Calculated properties

When Hf(HN(CH3)2)(N(CH3)2)2CpN adsorbed on Hf/N-terminated HfN(100) is calculated with rev-vdW-DF2 (remark: the program warned about an electronic state), the shortest Hf-N distance (adsorbate Hf, surface N) is 2.22 Å, the minimum Hf(ads)-Hf(surf) bond distance is 3.05 Å, the shortest N-Hf distance (adsorbate N, surface Hf) is 1.99 Å, the shortest C-Hf distance (adsorbate C, surface Hf) is 2.71 Å, the d_max(Hf-N) within the adsorbate is 2.51 Å and the length of the C–N bond in the adsorbed state is 1.47 Å.